DFT results

Calculations on In2GaP2Sb (I-4m2) with r2SCAN+rVV10 yield a directional harmonic mean hole mass ⟨1/mh*⟩⁻¹ of 0.108 m_e. With SCAN+rVV10, we obtain for a S(Cl) center (site 2 of 4) in monoclinic gallium(I) tetrachloroaluminate (P21/c, monoclinic) (substitution level 1/16) a net spin magnetization integrated over the cell of 1 μ_B and a largest local magnetic moment (spin contribution) of 0.356 μ_B. With DFT-LDA, we obtain for the (100) surface of YRhBi2 (P4/nmm) (11.3 Å film) (remark: doubtful) a N(E) within ~0.2 eV of EF of 0.565 states/eV per atom. Calculations on the (010) surface of Sc3BiS6 (P21/m) (7.5 Å film) with r2SCAN+rVV10 yield an EA of 4.15 eV. Calculations on InB4N4P (R3m) with TASK yield a N(E) within ~0.4 eV of EF of 0.113 states/eV per atom. Calculations on the (0 0 1) face of tetragonal As1 Ca2 H1 (P4/nmm, tetragonal) (8.1 Å slab) with r2SCAN meta-GGA yield a surface energy per unit area of 0.61 J/m2. With r2SCAN meta-GGA, we obtain for the (100) surface of ScZn2Ga2 (I4/mmm) (5.9 Å film) a surface energy per unit area of 1.39 J/m2. With PBEsol+D3(BJ), we obtain for a Bi(Te) center (6-fold site) in a sheet of As4 S3 Te3 (substitution level 1/6) (remark: doubtful) a net spin magnetization integrated over the cell of 0.319 μ_B and a largest local magnetic moment (spin contribution) of 0.048 μ_B. Calculations on a Pt(Sc) center (site 1 of 2) in orthorhombic scandium sesquisulfide (Fddd, orthorhombic) (substitution level 1/16) with SevenNet-l3i5 (machine-learned potential) yield a substitution energy E_sub of 4.68 eV. With optB88-vdW, we obtain for a 2D form of trigonal stannic oxide (P-3m1, trigonal) (3-layer) an ionization potential (IP) of 8.29 eV. As measured, SnO2 (P42/mnm) has an ionisation energy of 7.9 eV. With DFT (PBEsol), we obtain for hexagonal As2 Mn1 Y6 (P-62m, hexagonal) a N(E) within ~0.2 eV of EF of 0.903 states/eV per atom, a spin polarization around the Fermi energy of -7.16 %, a Hill shear modulus of 30.49 GPa, a modulus of elasticity (Hill average) of 78.58 GPa, a single-crystal elastic constant C11 of 98.84 GPa and a single-crystal elastic constant C12 of 61.97 GPa. Calculations on the (11-20) face of B4 magnesium sulphide (14.1 Å slab) with PET-OMAD-S (machine-learned potential) yield a surface energy per unit area of 0.58 J/m2.